First-principles data

## Rb14Cu12O13 in Pm-3m
r2SCAN+U results
calculated density: 4.31 g cm⁻³